First-principles data

Calculations on rock-salt zirconium monophosphide with r²SCAN yield a zirconium 4d density of states at the Fermi energy per eV per zirconium atom of 0.73 and a phosphorus 3p density of states at the Fermi energy per eV per phosphorus atom of 0.12. Calculations on intermetallic TiRh$_4$Pt$_4$ (space group Cm) with r²SCAN yield a cell volume per atom of 15 Å³ per atom. Calculations on intermetallic Ti$_3$Au$_2$Ga$_3$ (space group Immm) with r²SCAN yield a plasma energy ħω_p of 2.95 eV, an rms band velocity at the Fermi level of 2.99 ×10⁵ m/s, a ρλ of 18.6 ×10⁻¹⁶ Ω m², a lowest Drude plasma frequency of 2.42 eV, a largest principal plasma frequency of 3.51 eV and a ρ$_{0λ}$ along the best axis of 14.9 ×10⁻¹⁶ Ω m². Calculations on Hf6FeGe2 (space group P-62m) with r²SCAN yield a ⟨V$_{Bader}$⟩(Hf) of 16.9 Å3, a ⟨V$_{Bader}$⟩(Fe) of 21.0 Å3 and a ⟨V$_{Bader}$⟩(Ge) of 24.6 Å3.